Au3SbS3 in R3c
functional: DFT-r2SCAN
quadrupole coupling size (S): 16.2 MHz
highest NQR line (S): 8.55 MHz

iron chromium silicide Fe₂CrSi in Fm3̄m, No. 225
functional: DFT-r2SCAN
volume: 11 Å³ per atom

intermetallic Ba₃Ag₄Sn₈ in C2/m, No. 12
functional: DFT-r2SCAN
resistivity times mean free path along worst axis: 54.6 ×10⁻¹⁶ Ω m²

intermetallic Ti₄Nb₃Sn in P4/mmm, No. 123
functional: DFT-r2SCAN
volume: 18 Å³ per atom

calcium nickel rhodium carbide Ca₄Ni₂RhC₅ in C2/m, No. 12
functional: DFT-r2SCAN
mean Bader basin volume (Ca): 13.8 Å³
mean Bader basin volume (Ni): 18.1 Å³
mean Bader basin volume (Rh): 25.2 Å³
mean Bader basin volume (C): 15.0 Å³

Ba3In9Bi2 in Immm
functional: DFT-r2SCAN
resistivity times mean free path along worst axis: 37.3 ×10⁻¹⁶ Ω m²

gold antimonide Au₅Sb in P4/mmm, No. 123
functional: DFT-r2SCAN
width of hyperbolic range: 0.00 eV
mean interband ε2 from 800 to 2500 nm: 58

Nb3Sb in Pm-3n, 121Sb Mössbauer spectrum
functional: DFT-r2SCAN
isomer shift against InSb (Sb): 3.30 mm/s
quadrupole coupling (Sb): 0.00 mm/s

cesium zinc thallium antimonide CsZn₂TlSb₂ in P3̄m1, No. 164
functional: r²SCAN+rVV10
nearest neighbours (Zn–Sb): 2.61 Å
nearest neighbours (Zn–Tl): 3.50 Å
nearest neighbours (Cs–Sb): 3.95 Å

intermetallic CrIr₂ in Pnma, No. 62
functional: DFT-r2SCAN
largest spin moment within a sphere: 2.07 μB
best other order less best altermagnet: -24 meV per magnetic atom

indium gallium tin sulfide InGaSn₂S₅ in Cmc2₁, No. 36
functional: r²SCAN+rVV10 shifted to the HSE06 gap
refractive index at long wavelengths: 3.02
electronic permittivity: 9.11
refractive index at 589 nm: 3.69
birefringence at long wavelengths: 0.165
birefringence at 589 nm: 0.739
onset of direct absorption at 1 per μm: 2.01 eV

intermetallic SrCaRhCu in Amm2, No. 38
functional: DFT-r2SCAN
field gradient Vzz (Sr): 4.18 ×10²¹ V/m²
field gradient's asymmetry (Sr): 0.03
quadrupole coupling size (Sr): 30.9 MHz
highest NQR line (Sr): 5.14 MHz
field gradient Vzz (Ca): -2.09 ×10²¹ V/m²
field gradient's asymmetry (Ca): 0.75

scandium titanium selenide Sc₆TiSe₈ in Fm3̄m, No. 225
functional: DFT-r2SCAN
log moment slope with log volume: 0.16
hydrostatic bulk modulus: 78.9 GPa

C₈H₁₀K₂O₁₀ in P2₁/c, No. 14
functional: r²SCAN+rVV10
elastic constant (C44): 29.4 GPa
elastic constant (C55): 11.1 GPa
elastic constant (C66): 11.3 GPa
elastic constant (C15): -0.4 GPa
elastic constant (C25): 2.7 GPa
elastic constant (C35): 6.5 GPa

IrBaAsF in P4/nmm, No. 129
functional: DFT-r2SCAN
unscreened plasma energy of free electrons: 3.03 eV
least unscreened plasma energy over polarisations: 0.26 eV
lowest plasmon: 11.74 eV
interband onset: 0.38 eV
sunlight absorbed by an opaque piece: 67 %
daylight through a 10 nm film: 49 %

Pd₃NiTi₂ZrAs₄ in Pm, No. 6
functional: DFT-r2SCAN
mean Bader basin volume (Zr): 13.5 Å³
mean Bader basin volume (Ti): 10.6 Å³
mean Bader basin volume (Ni): 12.7 Å³
mean Bader basin volume (Pd): 18.1 Å³
mean Bader basin volume (As): 20.5 Å³

Ce3Ir2B2N3 in I4/mmm
functional: DFT-r2SCAN
interband ε2 (0.5 eV): 31
interband ε2 (0.75 eV): 24
interband ε2 (1 eV): 14
interband ε2 (1.25 eV): 12
interband ε2 (1.5 eV): 11
interband ε2 (2 eV): 11

calcite-type ScBO₃ in R3̄c, No. 167
functional: DFT-r2SCAN
electron effective mass: 1.60 electron masses

MoTeS in R3m
functional: r²SCAN+rVV10
energy above hull: 56 meV/atom
cohesive energy: 4.45 eV/atom
density: 6.65 g/cm³
formation energy with spin-orbit coupling: -0.587 eV/atom

bismuth scandium molybdenum oxide BiScMoO₆ in P3̄1c, No. 163
functional: DFT-r2SCAN
electron density of states mass: 1.7 m_e
effective density of conduction states at 300 K: 5.7e+19 per cm³
distance to the next conduction band: 0.51 eV
hole mass: 0.55 m_e
hole density of states mass: 0.54 m_e
effective density of valence states at 300 K: 9.9e+18 per cm³

Ba2Ni(BO3)2 in R-3m
functional: r²SCAN+U
Curie Weiss temperature: -31 K

thallium gallium uranium bromide TlGaUBr₆ in P3̄1c, No. 163
functional: r²SCAN+U
formation energy: -1.2 eV per atom

barium cobalt antimonide BaCoSb₂ in Cmcm, No. 63
functional: r²SCAN+rVV10
density: 7.02 g/cm³

iridium antimonide IrSb₂ in Pnnm, No. 58
functional: DFT-r2SCAN
resistivity times mean free path along worst axis: 34.0 ×10⁻¹⁶ Ω m²